DFT results

We ran r2SCAN + spin-orbit coupling on n-type carriers in LuVO4 (space group Cmcm, orthorhombic) and found that its Seebeck coefficient at 600 K (doping 1e+18 per cm³) is -638 μV/K, its Seebeck coefficient at 600 K (doping 1e+19 per cm³) is -440 μV/K, its Seebeck coefficient at 600 K (doping 1e+20 per cm³) is -248 μV/K and its Seebeck coefficient at 600 K (doping 1e+21 per cm³) is -99 μV/K.
When n-type carriers in Y3WB7 (space group Cmcm, orthorhombic) is calculated with HSE06 + spin-orbit coupling, the Seebeck coefficient at 600 K (doping 1e+18 per cm³) is -15 μV/K, the Seebeck coefficient at 600 K (doping 1e+19 per cm³) is -16 μV/K, the Seebeck coefficient at 600 K (doping 1e+20 per cm³) is -23 μV/K and the Seebeck coefficient at 600 K (doping 1e+21 per cm³) is -48 μV/K.
We ran HSE06 + spin-orbit coupling on n-type carriers in LuScO3 (space group Pnma, orthorhombic) and found that its Seebeck coefficient at 600 K (doping 1e+18 per cm³) is -787 μV/K, its Seebeck coefficient at 600 K (doping 1e+19 per cm³) is -589 μV/K, its Seebeck coefficient at 600 K (doping 1e+20 per cm³) is -392 μV/K and its Seebeck coefficient at 600 K (doping 1e+21 per cm³) is -210 μV/K.
We ran HSE06 + spin-orbit coupling on n-type carriers in Li3Ba2NbN4 (space group C2/c, monoclinic) and found that its Seebeck coefficient at 600 K (doping 1e+18 per cm³) is -740 μV/K, its Seebeck coefficient at 600 K (doping 1e+19 per cm³) is -541 μV/K, its Seebeck coefficient at 600 K (doping 1e+20 per cm³) is -343 μV/K and its Seebeck coefficient at 600 K (doping 1e+21 per cm³) is -150 μV/K.
When p-type carriers in Ba(PF6)2 (space group P-4m2, tetragonal) is calculated with r2SCAN + spin-orbit coupling (remark: The holes are so heavy that they may hop rather than move in bands, which the calculation assumes), the Seebeck coefficient at 600 K (doping 1e+18 per cm³) is 855 μV/K, the Seebeck coefficient at 600 K (doping 1e+19 per cm³) is 657 μV/K, the Seebeck coefficient at 600 K (doping 1e+20 per cm³) is 458 μV/K and the Seebeck coefficient at 600 K (doping 1e+21 per cm³) is 258 μV/K.
When p-type carriers in hexagonal antiperovskite Ba3BiN is calculated with r2SCAN + spin-orbit coupling (remark: The undoped crystal's own electrons and holes change the coefficient by 10 μV/K or more up to 10¹⁸ per cm³ at 900 K, and the second set's often at heavier doping and lower temperature too. Those values hang on the gap, and on giving electrons and holes the same relaxation time. r2SCAN usually makes a gap too narrow. HSE06 gives these bands a gap of 0.99 eV), the Seebeck coefficient at 600 K (doping 1e+18 per cm³) is 476 μV/K, the Seebeck coefficient at 600 K (doping 1e+19 per cm³) is 283 μV/K, the Seebeck coefficient at 600 K (doping 1e+20 per cm³) is 125 μV/K and the Seebeck coefficient at 600 K (doping 1e+21 per cm³) is 57 μV/K.
When holes in Sr5Mo2N7 (space group P-1) is calculated with HSE06 + spin-orbit coupling (remark: The holes are so heavy that they may hop rather than move in bands, which the calculation assumes), the Seebeck coefficient at 600 K (doping 1e+18 per cm³) is 697 μV/K, the Seebeck coefficient at 600 K (doping 1e+19 per cm³) is 498 μV/K, the Seebeck coefficient at 600 K (doping 1e+20 per cm³) is 298 μV/K and the Seebeck coefficient at 600 K (doping 1e+21 per cm³) is 81 μV/K.
We ran r2SCAN + spin-orbit coupling on p-type carriers in In3GaF6 (space group Fmmm, orthorhombic) (remark: The undoped crystal's own electrons and holes change the coefficient by 10 μV/K or more up to 10¹⁸ per cm³ at 900 K, and the second set's often at heavier doping and lower temperature too. Those values hang on the gap, and on giving electrons and holes the same relaxation time. r2SCAN usually makes a gap too narrow. HSE06 gives these bands a gap of 1.83 eV) and found that its Seebeck coefficient at 600 K (doping 1e+18 per cm³) is 648 μV/K, its Seebeck coefficient at 600 K (doping 1e+19 per cm³) is 450 μV/K, its Seebeck coefficient at 600 K (doping 1e+20 per cm³) is 255 μV/K and its Seebeck coefficient at 600 K (doping 1e+21 per cm³) is 96 μV/K.
We ran r2SCAN + spin-orbit coupling on electrons in Sr6ZrO8 (space group Fm-3m) and found that its Seebeck coefficient at 600 K (doping 1e+18 per cm³) is -642 μV/K, its Seebeck coefficient at 600 K (doping 1e+19 per cm³) is -445 μV/K, its Seebeck coefficient at 600 K (doping 1e+20 per cm³) is -259 μV/K and its Seebeck coefficient at 600 K (doping 1e+21 per cm³) is -102 μV/K.
When n-type carriers in Cd2Si2AsP3 (space group C2, monoclinic) is calculated with r2SCAN + spin-orbit coupling, the Seebeck coefficient at 600 K (doping 1e+18 per cm³) is -488 μV/K, the Seebeck coefficient at 600 K (doping 1e+19 per cm³) is -297 μV/K, the Seebeck coefficient at 600 K (doping 1e+20 per cm³) is -152 μV/K and the Seebeck coefficient at 600 K (doping 1e+21 per cm³) is -68 μV/K.
We ran HSE06 + spin-orbit coupling on p-type carriers in Bi2OSe2 (space group P4/nmm, tetragonal) and found that its Seebeck coefficient at 600 K (doping 1e+18 per cm³) is 184 μV/K, its Seebeck coefficient at 600 K (doping 1e+19 per cm³) is 342 μV/K, its Seebeck coefficient at 600 K (doping 1e+20 per cm³) is 158 μV/K and its Seebeck coefficient at 600 K (doping 1e+21 per cm³) is 85 μV/K.
We ran HSE06 + spin-orbit coupling on holes in Li5AlS4 (space group P21/m) and found that its Seebeck coefficient at 600 K (doping 1e+18 per cm³) is 639 μV/K, its Seebeck coefficient at 600 K (doping 1e+19 per cm³) is 441 μV/K, its Seebeck coefficient at 600 K (doping 1e+20 per cm³) is 248 μV/K and its Seebeck coefficient at 600 K (doping 1e+21 per cm³) is 102 μV/K.
When p-type carriers in Rb3(CO3)F (space group R-3c, rhombohedral) is calculated with HSE06 + spin-orbit coupling (remark: The holes are so heavy that they may hop rather than move in bands, which the calculation assumes), the Seebeck coefficient at 600 K (doping 1e+18 per cm³) is 769 μV/K, the Seebeck coefficient at 600 K (doping 1e+19 per cm³) is 570 μV/K, the Seebeck coefficient at 600 K (doping 1e+20 per cm³) is 372 μV/K and the Seebeck coefficient at 600 K (doping 1e+21 per cm³) is 170 μV/K.
When p-type carriers in ScGaS3 (space group Pnma, orthorhombic) is calculated with HSE06 + spin-orbit coupling, the Seebeck coefficient at 600 K (doping 1e+18 per cm³) is 697 μV/K, the Seebeck coefficient at 600 K (doping 1e+19 per cm³) is 499 μV/K, the Seebeck coefficient at 600 K (doping 1e+20 per cm³) is 307 μV/K and the Seebeck coefficient at 600 K (doping 1e+21 per cm³) is 138 μV/K.
We ran r2SCAN + spin-orbit coupling on p-type carriers in CuInSiTe4 (space group I-4, tetragonal) (remark: The undoped crystal's own electrons and holes change the coefficient by 10 μV/K or more up to 10¹⁸ per cm³ at 900 K, and the second set's often at heavier doping and lower temperature too. Those values hang on the gap, and on giving electrons and holes the same relaxation time. r2SCAN usually makes a gap too narrow. HSE06 gives these bands a gap of 1.51 eV) and found that its Seebeck coefficient at 600 K (doping 1e+18 per cm³) is 552 μV/K, its Seebeck coefficient at 600 K (doping 1e+19 per cm³) is 362 μV/K, its Seebeck coefficient at 600 K (doping 1e+20 per cm³) is 215 μV/K and its Seebeck coefficient at 600 K (doping 1e+21 per cm³) is 107 μV/K.
We ran HSE06 + spin-orbit coupling on n-type carriers in BaTaO2N (space group P4/mmm, tetragonal) and found that its Seebeck coefficient at 600 K (doping 1e+18 per cm³) is -554 μV/K, its Seebeck coefficient at 600 K (doping 1e+19 per cm³) is -360 μV/K, its Seebeck coefficient at 600 K (doping 1e+20 per cm³) is -191 μV/K and its Seebeck coefficient at 600 K (doping 1e+21 per cm³) is -77 μV/K.